crystal & symmetry & case & method & remark & result \\
\hline
(100)-oriented matlockite-type BaFI surface & P4/nmm, no. 129 & 9.2 Å slab & r2SCAN meta-GGA & doubtful: it includes the strain energy of another functional's geometry & surface energy 0.37 J/m² \\
rubidium aluminate & I-42d, no. 122 & - & SevenNet-l3i5 (machine-learned potential) & - & lowest optical phonon at the zone centre (negative if imaginary) 60.92 cm⁻¹ \\
InGaBAs$_{3}$ & Imm2, no. 44 & carbon-on-arsenic substitution (next to 2 B), 1 of 15 replaced & r²SCAN+D3(BJ) & - & substitution energy 1.99 eV \\
La2Pd3AuAs4 & P-4m2 & - & r2SCAN meta-GGA & - & lattice constant a 4.513 Å; lattice constant c 9.905 Å \\
CaY2As2 & P4/mbm & (100) surface, 11.6 Å film & r2SCAN meta-GGA & - & density of states within about 0.2 eV of the Fermi level 0.329 states/eV per atom \\
Sc4AgCu2Ga & R-3m & (10-10) surface, 5.4 Å film & HSE06 hybrid DFT & - & work function 3.51 eV \\
CdZn$_{3}$STe$_{3}$ & Amm2, no. 38 & - & HSE06 hybrid DFT & - & mean electron effective mass 0.15 electron masses \\
(110)-oriented BaAg$_{3}$Sb$_{2}$ surface & C2/m, no. 12 & 4.4 Å slab & DFT (PBEsol) & - & density of states within about 0.2 eV of the Fermi level 0.079 states/eV per atom \\
In$_{3}$Ga$_{3}$N$_{4}$As$_{2}$ & P3m1, no. 156 & - & HSE06 hybrid DFT & - & density of states within about 0.4 eV of the Fermi level 0.093 states/eV per atom \\
InAl$_{5}$As$_{6}$ & C2, no. 5 & magnesium-on-indium substitution, 1 of 4 replaced & r²SCAN+SOC & doubtful: it includes the strain energy of another functional's geometry & substitution energy 0.29 eV \\
(001)-oriented V$_{11}$Mo surface & Immm, no. 71 & 12.6 Å slab & SevenNet-l3i5 (machine-learned potential) & - & surface energy 2.50 J/m² \\
(110)-oriented Mg$_{4}$ScZn$_{5}$ surface & P4/mmm, no. 123 & 9.2 Å slab & HSE06 hybrid DFT & doubtful: it includes the strain energy of another functional's geometry & surface energy 0.83 J/m² \\
Rb$_{2}$MgMnF$_{6}$ & Fm-3m, no. 225 & neutral lithium in an interstitial position, simulation box of 40 atoms & r2SCAN meta-GGA & doubtful: the moment doesn't fit the electron count, so bands are partly filled on this k-mesh & net spin moment of the cell 19.51 μB; largest spin moment on one atom 4.295 μB \\
PtV$_{2}$S$_{6}$ & C2/m, no. 12 & two-dimensional structure, 2-layer stack & r²SCAN+D3(BJ) & - & work function 5.64 eV \\
Co7Ag & P1 & Cd substituting for Ag, 1 in 4 & MACE-MPA-0 (machine-learned potential) & - & substitution energy 0.01 eV \\
(010)-oriented Hf$_{2}$Se$_{3}$ surface & P2$_{1}$/m, no. 11 & 7.3 Å slab & HSE06 hybrid DFT & - & work function 4.55 eV \\